rev-vdW-DF2 predicts that CHOH on the Ru(10$\bar{1}$5) surface at a p-cymene precoverage of 0.6 molecules nm⁻² (1.69 nm² cell, cymene: p-cymene) (remark: the search may have missed a lower arrangement of the layer) has a closest C(ads)–Ru(surf) contact of 2.05 Å, a carbon–hydrogen bond length in the adsorbate of 1.11 Å, a carbon–oxygen bond length in the adsorbate of 1.39 Å and an oxygen–hydrogen bond length in the adsorbate of 0.99 Å.